Computed values

We ran PBEsol on N at the S position in B1 scandium monosulphide (1 in 16) and found that its substitution energy is 0.37 eV.
When Ag at the Cu position in L12 Cu3Pt (1 in 24) is calculated with vdW-DF (remark: doubtful: it includes the strain energy of another functional's geometry), the substitution energy is 0.58 eV.
We ran PET-OMAD-S (machine-learned potential) on P at the C position (site 1 of 2) in CGeSi2 (space group P3m1, No. 156) (1 in 8) and found that its substitution energy is -0.50 eV.
We ran PBEsol on Br at the S position in lead disulfide (space group I4/mcm, No. 140) (1 in 16) (remark: doubtful) and found that its substitution energy is 0.20 eV.
When Ge at the Sb position in a sheet of Bi2Sb2SeTe5 (1 in 4) is calculated with r2SCAN+rVV10 (remark: doubtful: it includes the strain energy of another functional's geometry), the substitution energy is 0.81 eV.
When W substituting for Ti in ZrTiN2 (space group R-3m) (1 in 7) is calculated with PBE, the substitution energy is 3.20 eV.
We ran LDA on La at the Ba position in AlBaSi (space group P-6m2, No. 187) (1 in 8) and found that its substitution energy is -0.40 eV.
When P at the Si position (next to 4 Sn) in ordered Sn0.5Ge0.25Si0.25 (space group P3m1, No. 156) (1 in 8) is calculated with LAK (remark: doubtful: it includes the strain energy of another functional's geometry), the substitution energy is 0.20 eV.
When N at the O position (site 2 of 3) in thortveitite-type cadmium diarsenate (1 in 21) is calculated with SevenNet-0 (machine-learned potential), the substitution energy is 4.01 eV.
When Zn at the Si position (site 2 of 2) in NiPdSi2 (space group Pmn21, No. 31) (1 in 16) is calculated with PET-OMat-S (machine-learned potential), the substitution energy is 0.15 eV.
When Zr substituting for Hf in C15 HfZn2 (space group Fd-3m) (1 in 8) is calculated with PBEsol, the substitution energy is -0.21 eV.
When vanadium at the Sn position in kesterite-type copper zinc tin sulphide (1 in 4) is calculated with PET-OMat-S (machine-learned potential), the substitution energy is -0.76 eV.
We ran PBE on Cl at the S position in CuLi5O2S (space group P4/mmm, No. 123) (1 in 4) and found that its substitution energy is 0.68 eV.
We ran PBEsol on Sc at the Zr position in CN2Nb2Zr (space group C2/m, No. 12) (1 in 5) and found that its substitution energy is -0.47 eV.
When Zr at the Ta position in ordered Ta0.5Nb0.5Co3 (space group Fm-3m, No. 225) (1 in 4) is calculated with rev-vdW-DF2 (remark: doubtful: it includes the strain energy of another functional's geometry), the substitution energy is 0.38 eV.
We ran r2SCAN on Ga substituting for Ti in Ba2ZrTiO6 (space group Amm2) (1 in 4) and found that its substitution energy is 6.40 eV.
We ran PBE on Al substituting for Zn (site 2 of 2) in MgZn2O3 (space group Cmc21) (1 in 8) and found that its substitution energy is -2.39 eV.
When Sn at the In position (site 1 of 2) in Al3In2N6Sc (space group P3m1, No. 156) (1 in 6) is calculated with r2SCAN (remark: doubtful: it includes the strain energy of another functional's geometry), the substitution energy is 0.72 eV.
We ran r2SCAN on Mg at the Tl position in Ca2LiTl (space group Fm-3m, No. 225) (1 in 8) (remark: doubtful: it includes the strain energy of another functional's geometry) and found that its substitution energy is 1.36 eV.
When Se at the S position (site 3 of 3) in ordered MoS0.75Te1.25 (space group Pm, No. 6) (1 in 6) is calculated with rev-vdW-DF2, the substitution energy is 0.51 eV.
We ran PBE+D3(BJ) on Bi at the Ta position in SSe3TaW (space group P3m1, No. 156) (1 in 4) and found that its substitution energy is 4.35 eV.
When Ga at the Si position in MnP-type iridium monosilicide (space group Pnma, No. 62) (1 in 16) is calculated with PET-OMat-S (machine-learned potential), the substitution energy is 0.76 eV.
When Cl at the Te position (site 1 of 3) in ordered MoSe0.5Te1.5 (space group P3m1, No. 156) (1 in 12) is calculated with rev-vdW-DF2, the substitution energy is -0.32 eV.
We ran MACE-MPA-0 (machine-learned potential) on As at the Te position (site 5 of 5) in ordered Cd0.8Zn0.2Te (space group Cm, No. 8) (1 in 15) and found that its substitution energy is 0.81 eV.